Simulation summary

At the HSE06 level, a Cd5SSe4(100) slab (I-4) (14.3 Å thick film) shows a surface energy of 0.6 J/m^2.
At the r2SCAN level, a FrRb2Br3(10-10) slab (P-3m1) (4.3 Å thick film) shows a surface energy of 0.2 J/m^2.
At the r2SCAN level, an InSn3(0001) slab (P6_3/mmc) (10.9 Å thick film) shows a surface energy of 0.3 J/m^2.
At the MS-B86bl level, a MoPt3(110) slab (Pmmm) (6.8 Å thick film) (remark: doubtful: it includes the strain energy of another functional's geometry) shows a surface energy of 2.0 J/m^2.